Computed values

When the reaction Ti(NMe2)4 → Ti(NMe2)3* + NMe2* (dissociative adsorption) on bare Al(111) (1.10 nm² cell) is calculated with r2SCAN+rVV10 (remark: crowded by its periodic images; the saddle covers only part of the step; the saddle may be that of another motion), the difference in zero-point energy between the transition state and the adsorbed state is -0.05 eV and the ZPE contribution to the saddle-point energy relative to the separated reactants is -0.03 eV. We ran r2SCAN+rVV10 on the reaction Si3H8(g) → Si3H7* + H* (dissociative adsorption) at the two atoms of one dimer (bare Ge and bare Ge) on otherwise H-covered Ge(001)-2×1 (2.56 nm² cell) and found that its difference in zero-point energy between the transition state and the adsorbed state is -0.03 eV, its ZPE contribution to the saddle-point energy relative to the separated reactants is -0.02 eV, its zero-point energy correction to the adsorption energy before reaction is 0.01 eV and its ΔZPE of reaction (separated reactants → product) is 0.04 eV. When the reaction B-N-H* + BCl3 → B-N-BCl2* + HCl (next cycle's ligand exchange; following N-H* + BCl3 → N-BCl2* + HCl and then N-BCl2* + NH3 → N-BCl(NH2)* + HCl and then N-BCl(NH2)* + NH3 → N-B(NH2)2* + HCl; the grafted B is bonded to one NH of the surface) on (0001) face of β-Si$_3$N$_4$ bearing 6.0 NH$_2$ and 6.0 NH per 100 Å² (1.50 nm² cell) is calculated with r2SCAN+rVV10, the ZPE(TS) − ZPE(adsorbed reactants) is -0.11 eV, the ΔE$_{ZPE}$ of the TS, referenced to infinitely separated reactants is -0.02 eV, the zero-point energy correction to the adsorption energy before reaction is 0.09 eV and the zero-point vibrational energy (ZPVE) correction to the energy of reaction, from separated reactants to separated products is -0.09 eV. When the reaction MeOH → OMe* + H* (dissociative adsorption) on adsorbate-free (10$\bar{1}$0) surface of wurtzite-type ZnO (1.34 nm² cell) is calculated with r2SCAN+rVV10, the difference in zero-point energy between the transition state and the adsorbed state is -0.13 eV, the ZPE contribution to the saddle-point energy relative to the separated reactants is -0.07 eV, the zero-point energy correction to the adsorption energy before reaction is 0.06 eV and the ΔZPE of reaction (separated reactants → product) is 0.00 eV. We ran r2SCAN+rVV10 on the etch step *Al + *OH + HF(g) + HF(g) → *Al-F + HF(g) + H2O(g) (HF turning OH into H2O, with a second HF as the proton's relay) on surface-hydroxylated α-Al$_2$O$_3$(0001) with 15.3 OH_br per nm² (1.37 nm² cell) (remark: the saddle covers only a later part of the step) and found that its ZPVE correction to the activation barrier from the adsorbed state is 0.01 eV and its change in zero-point energy from the separated reactants to the transition state is 0.14 eV. When the reaction O-Si(OEt)3* → O-SiH(OEt)2* + MeCH=O (β-hydride elimination; following O-H* + Si(OEt)4 → O-Si(OEt)3* + EtOH; the grafted Si is bonded to one O of the surface) on α-cristobalite SiO$_2$(101) with 4.9 Q3 silanols (single Si-OH) per nm² (1.63 nm² cell) is calculated with r2SCAN+rVV10, the zero-point energy correction to the activation energy is -0.16 eV and the ZPE correction to the reaction energy, with separated products as the final state is -0.20 eV. When the reaction O-SiH(NMe2)2* + H2O → O-SiH(NMe2)(OH)* + HNMe2 (co-reactant's ligand exchange; following O-H* + SiH(NMe2)3 → O-SiH(NMe2)2* + HNMe2; the grafted Si is bonded to one O of the surface) on OH-terminated amorphous InGaZnO$_4$ (6.9 OH nm⁻²) (1.16 nm² cell) is calculated with r2SCAN+rVV10 (remark: one patch of a glass that a learned potential made), the ZPE(TS) − ZPE(adsorbed reactants) is 0.05 eV, the ΔE$_{ZPE}$ of the TS, referenced to infinitely separated reactants is 0.15 eV, the zero-point energy correction to the adsorption energy before reaction is 0.11 eV and the zero-point vibrational energy (ZPVE) correction to the energy of reaction, from separated reactants to separated products is 0.07 eV. We ran r2SCAN+rVV10 on the reaction CH3* + H* → CH4(g) (recombinative desorption) at two bonded surface atoms (Ga-CH3 and As-H) on biaxially strained GaAs(110) (+3.0% in plane, otherwise clean) (1.44 nm² cell) and found that its zero-point energy correction to the activation energy is -0.07 eV and its ZPE correction to the reaction energy, with separated products as the final state is 0.03 eV.